Calculated properties

We ran rigid-ion Morse (force field) on TiSn<sub>3</sub>O<sub>8</sub> in Immm (-3% [100] uniaxial strain) and found that its strain energy per atom is 12.46 meV/atom and its longitudinal stress in uniaxial tension (+) or compression (−) is -11.63 GPa.

We ran DFT (PBEsol) on SnSi4C5 in I-4m2 (+3% biaxial strain in the (100) plane) and found that its strain energy per atom is 29.55 meV/atom and its average in-plane stress (tensile positive) is 13.41 GPa.

We ran PET-OMat-S+D3(BJ) (machine-learned potential) on Ga<sub>3</sub>Al<sub>3</sub>P<sub>5</sub>As in P3m1 (under biaxial strain of +1% in the (0001) plane, other dimensions fixed) and found that its strain energy per atom is 2.689 meV/atom and its average in-plane stress (tensile positive) is 2.014 GPa.

We ran DFT (PBE) on BaPt2S3 in P41212 (-1.6% biaxial strain in the (001) plane) and found that its strain energy per atom is 3.817 meV/atom and its average in-plane stress (tensile positive) is -1.479 GPa.

We ran PBE+D3 on Cd<sub>2</sub>SSe in P3m1 ((11-20) plane strained biaxially by +3%) and found that its strain energy per atom is 11.13 meV/atom and its average in-plane stress (tensile positive) is 2.300 GPa.

When Sc<sub>2</sub>InGaSe<sub>6</sub> in R3 ((0001) plane strained biaxially by +1%) is calculated with DFT (PBEsol), the strain energy per atom is 1.505 meV/atom and the average in-plane stress (tensile positive) is 1.071 GPa.

We ran r2SCAN meta-GGA on LaBiAl2O6 in I-42m (+1.2% biaxial strain in the (001) plane) and found that its strain energy per atom is 2.976 meV/atom and its average in-plane stress (tensile positive) is 3.854 GPa.

We ran DFT (PBE) on Ba2Ge in Pnma (-1% uniaxial strain along [100]) and found that its strain energy per atom is 0.301 meV/atom and its longitudinal stress in uniaxial tension (+) or compression (−) is -0.228 GPa.

When PtNiGe in I-4m2 (-2.25% biaxial strain in the (001) plane) is calculated with SevenNet-l3i5 (machine-learned potential), the strain energy per atom is 2.795 meV/atom and the average in-plane stress (tensile positive) is -1.564 GPa.

When NbWMo<sub>2</sub>S<sub>8</sub> in P3m1 ((0001) plane strained biaxially by +0.75%) is calculated with PBE+D3(BJ), the strain energy per atom is 1.509 meV/atom and the average in-plane stress (tensile positive) is 2.018 GPa.

We ran DFT (PBEsol) on rubidium hexafluoroantimonate (RbSbF<sub>6</sub>) in R-3 ((10-10) plane strained biaxially by -2.4%) and found that its strain energy per atom is 3.189 meV/atom and its average in-plane stress (tensile positive) is -0.861 GPa.

When BaSnZr2O6 in Pmm2 (-2.4% biaxial strain in the (010) plane) is calculated with MACE-MPA-0 (machine-learned potential), the strain energy per atom is 14.84 meV/atom and the average in-plane stress (tensile positive) is -6.780 GPa.

We ran PET-MAD-S 1.6 (machine-learned potential) on Na<sub>4</sub>B<sub>2</sub>O<sub>5</sub> in C2/c ((100) plane strained biaxially by +2%) and found that its strain energy per atom is 2.385 meV/atom and its average in-plane stress (tensile positive) is 1.614 GPa.

When Ga<sub>3</sub>AlO<sub>6</sub> in Cm (-1.2% [010] uniaxial strain) is calculated with GFN1-xTB (tight binding), the strain energy per atom is 0.765 meV/atom and the longitudinal stress in uniaxial tension (+) or compression (−) is -1.851 GPa.

When Na<sub>2</sub>CaNI in P4/mmm (-1.5% [100] uniaxial strain) is calculated with PBE+D2, the strain energy per atom is 1.005 meV/atom and the longitudinal stress in uniaxial tension (+) or compression (−) is -0.951 GPa.

When AlTaO4 in I-4m2 (-3% biaxial strain in the (001) plane) is calculated with PET-MAD-S 1.6 (machine-learned potential), the strain energy per atom is 25.61 meV/atom and the average in-plane stress (tensile positive) is -11.99 GPa.

We ran SevenNet-l3i5 (machine-learned potential) on InGaAlP<sub>3</sub> in P3m1 (+2.4% [1-100]/[0001] shear strain) and found that its strain energy per atom is 1.262 meV/atom and its stress in shear is 0.751 GPa.

When Sc<sub>2</sub>GaAlN<sub>4</sub> in P3m1 ((0001) plane strained biaxially by -1%) is calculated with PET-OMAD-S+D3(BJ) (machine-learned potential), the strain energy per atom is 1.847 meV/atom and the average in-plane stress (tensile positive) is -2.472 GPa.

We ran DFT (PBEsol) on zinc monoxide (ZnO) ((0001) plane strained biaxially by -1.5%) and found that its strain energy per atom is 4.292 meV/atom and its average in-plane stress (tensile positive) is -3.210 GPa.

We ran PET-OMAD-S (machine-learned potential) on SrSnBi<sub>2</sub> in I4/mmm (+1.6% [110] uniaxial strain) and found that its strain energy per atom is 1.083 meV/atom and its longitudinal stress in uniaxial tension (+) or compression (−) is 0.703 GPa.

We ran MACE-MPA-0 (machine-learned potential) on Cd3MgZn2O6 in P31m (-0.5% uniaxial strain along [11-20]) and found that its strain energy per atom is 0.092 meV/atom and its longitudinal stress in uniaxial tension (+) or compression (−) is -0.407 GPa.

We ran r2SCAN meta-GGA on Ga<sub>3</sub>Al<sub>3</sub>As<sub>5</sub>Sb in P3m1 ((0001) plane strained biaxially by +2%) and found that its strain energy per atom is 9.212 meV/atom and its average in-plane stress (tensile positive) is 2.997 GPa.

When PbCdSeTe in R3m (+1.2% biaxial strain in the (10-10) plane) is calculated with PET-OMat-S (machine-learned potential), the strain energy per atom is 1.558 meV/atom and the average in-plane stress (tensile positive) is 0.633 GPa.

When WGeSi in Cmcm (under biaxial strain of +2% in the (010) plane, other dimensions fixed) is calculated with r2SCAN meta-GGA, the strain energy per atom is 17.12 meV/atom and the average in-plane stress (tensile positive) is 9.389 GPa.

We ran PBE+D3(BJ) on CdAuP<sub>3</sub> in C2/m ((010) plane strained biaxially by -2%) (remark: doubtful: it includes the strain energy of another functional's geometry) and found that its strain energy per atom is 7.379 meV/atom.

We ran PET-MAD-S 1.6 (machine-learned potential) on LiYAgP2 in Pmmm (+1% uniaxial strain along [010]) and found that its strain energy per atom is 0.282 meV/atom and its longitudinal stress in uniaxial tension (+) or compression (−) is 0.578 GPa.

We ran rigid-ion Morse (force field) on zirconium titanate (ZrTiO<sub>4</sub>) in Cm (under biaxial strain of +3% in the (001) plane, other dimensions fixed) (remark: doubtful) and found that its strain energy per atom is 29.87 meV/atom and its average in-plane stress (tensile positive) is 10.55 GPa.

We ran MACE-MPA-0 (machine-learned potential) on Ga<sub>7</sub>AlP<sub>8</sub> in P-4m2 ((001) plane strained biaxially by -2.4%) and found that its strain energy per atom is 9.198 meV/atom and its average in-plane stress (tensile positive) is -2.995 GPa.

We ran Tersoff (force field) on Ge3Si5 in Pm (-2.4% uniaxial strain along [100]) and found that its strain energy per atom is 5.499 meV/atom and its longitudinal stress in uniaxial tension (+) or compression (−) is -3.429 GPa.

When InGaAsSb in Pmm2 ((001) plane strained biaxially by +1.2%) is calculated with PET-MAD-S 1.6 (machine-learned potential), the strain energy per atom is 1.934 meV/atom and the average in-plane stress (tensile positive) is 0.885 GPa.

When Ga2AlAs3 in Imm2 (-1.6% uniaxial strain along [010]) is calculated with PET-OMat-S (machine-learned potential), the strain energy per atom is 2.022 meV/atom and the longitudinal stress in uniaxial tension (+) or compression (−) is -1.710 GPa.

We ran Stillinger-Weber (force field) on CdZnSe<sub>2</sub> in R3m ((0001) plane strained biaxially by +3%) and found that its strain energy per atom is 17.60 meV/atom and its average in-plane stress (tensile positive) is 3.632 GPa.